First-principles data

Task: estimate the Boltzmann equation in PET-MAD, on a structure that the potential relaxed and DFT didn't result for RbCuO in Pnma (temperature: 300).
Answer: average lattice thermal conductivity at 300 K from the Boltzmann transport equation with a machine-learned potential 1.47 W m-1 K-1, κL along the highest-κL direction (BTE, MLIP, 300 K) 2.77 W m-1 K-1, smallest principal value of the MLIP-based BTE lattice thermal conductivity tensor at 300 K 0.80 W m-1 K-1, κph anisotropy ratio (max/min, 300 K, MLFF + BTE) 3.45, κL,avg (300 K, isotopically pure, BTE, MLIP) 1.48 W m-1 K-1 and average phonon broadening relative to mode frequency at 300 K from the BTE with a machine-learning force field 5.87 %

Task: estimate the Boltzmann equation in PET-MAD, on a structure that the potential relaxed and DFT didn't result for ordered Hg0.5Cd0.5InSbTe in C2 (temperature: 300).
Answer: average lattice thermal conductivity at 300 K from the Boltzmann transport equation with a machine-learned potential 1.23 W m-1 K-1, κL along the highest-κL direction (BTE, MLIP, 300 K) 1.32 W m-1 K-1, smallest principal value of the MLIP-based BTE lattice thermal conductivity tensor at 300 K 1.09 W m-1 K-1, κph anisotropy ratio (max/min, 300 K, MLFF + BTE) 1.21, κL,avg (300 K, isotopically pure, BTE, MLIP) 1.24 W m-1 K-1 and average phonon broadening relative to mode frequency at 300 K from the BTE with a machine-learning force field 2.96 %